Computed values

Al2Ga8Zn (Cmmm), Sn_Al defect, 1-in-6 replacement by r2SCAN => density of states within about 0.4 eV of the Fermi level 0.353 states/eV per atom
CaTl2HgF6 (P1), neutral F vacancy (site 5 of 6), 30-atom cell by LDA (remark: doubtful: a missing or small moment may come from starting with too little spin, or none) => net spin moment of the cell 0.000 μB, largest spin moment on one atom 0.000 μB
TaYGe (I4/mmm), Nb_Ta defect, 1-in-10 replacement by r2SCAN+SOC (remark: doubtful: it includes the strain energy of another functional's geometry) => substitution energy -0.2 eV
Ni4Pt3 (010) surface (Immm), 3.6 Å thick layer by PBEsol => work function 5.3 eV
PdTl2BrCl5 (I4mm) by HSE12 => theoretical band gap 2.3 eV
Al2ZnO4 spinel, Nb_Zn defect, 1-in-8 replacement by r2SCAN (remark: doubtful: the moment doesn't fit the electron count, so bands are partly filled on this k-mesh) => net spin moment of the cell 2.482 μB, largest spin moment on one atom 1.782 μB
Cd5SSe4 (C2/m) by r2SCAN => mean distance from Se to its 6 nearest neighbours 2.840 Å
InFeSc2 (110) surface (P4/mmm), 9.0 Å thick layer by TASK (remark: doubtful) => density of states within about 0.2 eV of the Fermi level 0.805 states/eV per atom
Ti2Si3Nb2C7 (Cm) by r2SCAN => density of states within about 0.4 eV of the Fermi level 0.275 states/eV per atom
Mo4Se7S (R3m) by LDA+SOC => theoretical smallest direct gap 1.225 eV
Hf3S2Se2Te2 (C2) by HSE06+D3 => mean spacing of the layers 6.604 Å
Na4GaI5 (C2/m), (100) surface, 19.7 Å film by HSE06 => theoretical band gap 3.6 eV
beta′-Mg9Si5, Zn_Si defect (site 2 of 3), 1-in-10 replacement by LDA => substitution energy 0.6 eV
SrTa2Nb2O6 (P4/mmm), Ti substituting for Ta, 1 in 6 by r2SCAN+D3(BJ) => density of states within about 0.4 eV of the Fermi level 0.214 states/eV per atom
Sn2IrRhBa (I-4m2), Cs_Ba defect, 1-in-5 replacement by r2SCAN => substitution energy 2.1 eV
SnIn2S (I-42d) by r2SCAN+D3(BJ)-ATM => formation energy -0.3 eV/atom